DFT results

The reaction O-H* + SiMe3(NMe2) → O-SiMe3* + HNMe2 (SiMe3(NMe2) = (dimethylamino)trimethylsilane) on amorphous SiO2 with 4.1 OH per nm² (1.45 nm² cell, gas at 10 Pa) was studied in transition-state theory on HSE06-D3(BJ)//r2SCAN+rVV10 (remark: not checked against measurements; one patch of a glass that a learned potential made; the slab has a lower form), where its Arrhenius activation energy for desorption of the gaseous product at 250 °C equals 0.46 eV and its log10[k_des(product) (s⁻¹)] at 250 °C equals 11.3.